Simulation summary

Task: estimate the r2SCAN+rVV10 result for AlCdGeAs3 (C2, #5).
Answer: E_f -0.3 eV atom⁻¹

Q: What does DFT-HSE06 give for NaSrSnRuO6 (P21)?
A: The max. atomic moment is 1.51 μB, the saturation magnetization is 0.00 T and the energy of the lowest non-ferromagnetic order relative to the ferromagnetic state is -51 meV per magnetic atom.

Task: estimate the r2SCAN+rVV10 result for ScSbN (C2/m, #12) (no spin).
Answer: D_calc 5.45 g/cc, atomization energy per atom 5.19 eV atom⁻¹ and density of states at the Fermi energy 0.198 per eV per atom

Task: estimate the AFQMC on the volume (with the RPA's size correction) result for W3Al2N6 (Cm, #8).
Answer: V_AFQMC 9.74 Å³ per atom, AFQMC volume correction -0.2 % and bulk modulus from auxiliary-field quantum Monte Carlo 309 GPa